When HfZr2NbN (space group P4/mmm) is calculated with r²SCAN, the ε2 at 0.5 eV excluding the intraband (Drude) term is 24, the ε2 at 0.75 eV excluding the intraband (Drude) term is 36, the ε2 at 1 eV excluding the intraband (Drude) term is 36, the ε2 at 1.25 eV excluding the intraband (Drude) term is 40, the ε2 at 1.5 eV excluding the intraband (Drude) term is 32 and the ε2 at 2 eV excluding the intraband (Drude) term is 21.
We ran r²SCAN+rVV10 on Fr3Rb(TeO3)2 (space group P-3m1) and found that its average Bader volume of Fr is 40.4 Å3, its average Bader volume of Rb is 24.1 Å3, its average Bader volume of Te is 26.9 Å3 and its average Bader volume of O is 18.4 Å3.
We ran r²SCAN+rVV10 on C9H6Br2Cl2N4O2 (space group P-1) and found that its E_form is -0.22 eV atom⁻¹.
When Zr6NbRh2 (space group C2/m) is calculated with r²SCAN, the abs. cross section per particle volume (small sphere in water, 400–700 nm) is 13 μm²/μm³ and the abs. cross section per particle volume (small sphere in water, 700–1350 nm) is 3.9 μm²/μm³.
When La6SbSe3S2 (space group C2/m) is calculated with r²SCAN+rVV10, the 46 component of the elastic stiffness tensor in Voigt notation is -13.5 GPa.
When LiSb(BO3)2 (space group P21/c) is calculated with HSE06, the calculated E_gap is 5.48 eV.
We ran r²SCAN+rVV10 on Rb6O2Se (space group C2/m) and found that its Rb–O nearest-neighbor distance is 2.64 Å and its Rb–Se nearest-neighbor distance is 3.39 Å.
We ran r²SCAN+rVV10 on K3RaI4 (space group P63/mmc) and found that its number of interstitial electrons per formula unit is 0.09.
We ran HSE06 on C10H13ClN2O4 (space group P21) and found that its calculated E_gap is 3.60 eV.
We ran r²SCAN on La(CN2)F (space group P21/m) and found that its conduction-band effective mass is 1.50 mₑ.
We ran r²SCAN+rVV10 on CsScV2S7 (space group C2) and found that its E_form is -1.28 eV atom⁻¹.
When NdCo4B4 (space group P42/n) is calculated with r²SCAN, the Nd 5d projected DOS at the Fermi level (states/eV per Nd atom) is 0.34, the Co 3d projected DOS at the Fermi level (states/eV per Co atom) is 0.68 and the B 2p projected DOS at the Fermi level (states/eV per B atom) is 0.13.